First-principles data

When the (0 1 0) surface of intermetallic Ni3AgSn2Bi in Cm (d_slab = 4.2 Å) is calculated with HISS, the calculated E_g is 0.0 eV.
When lithium titanium nitride (Li2TiN2) in P-3m1 is calculated with DFT-r2SCAN, the calculated E_g is 1.2 eV.
When Ta5Sn in Cmmm is calculated with DFT-HSE06, the calculated E_g is 0.0 eV.
We ran DD-RSH-CAM on BeZn3Se3S in R3m and found that its calculated E_g is 3.6 eV.
We ran DFT-HSE06 on the (1 0 0) surface of strontium palladium silicide (SrPd4Si4) in I4/m (d_slab = 8.3 Å) and found that its calculated E_g is 0.0 eV.
We ran DFT-HSE06 on the (101) surface of Y5PtZn4 in P4/mmm (10.4 Å film) and found that its calculated E_g is 0.0 eV.
When the (11-20) surface of β-niobium hemicarbide (d_slab = 5.4 Å) is calculated with DFT-HSE06, the calculated E_g is 0.0 eV. In experiments on bulk NbC0.5 (alloy, orthorhombic), the band gap is 0 eV (a metal, no gap).
When Cs2HfCl5I in I4mm is calculated with DFT-HSE06, the calculated E_g is 4.3 eV.
We ran DFT-HSE06 on the (1 0 0) surface of intermetallic Pd2In3 in P4/mbm (d_slab = 3.6 Å) and found that its calculated E_g is 0.0 eV.
When the (10-10) surface of rubidium lithium titanium chloride (Rb2LiTiCl6) in P-3m1 (d_slab = 6.0 Å) is calculated with DFT-HSE06 (remark: doubtful: the cells may differ in a second way, such as a distortion that only some of them made, so their differences needn't come from the stated change), the calculated E_g is 2.7 eV.
We ran HISS on platinum palladium vanadium germanide (PtPdV6Ge4) in Pm and found that its calculated E_g is 0.0 eV.
When the (11-20) surface of ordered ZnS0.75Te0.25 in R3m (d_slab = 5.9 Å) is calculated with DFT-HSE06, the calculated E_g is 3.0 eV.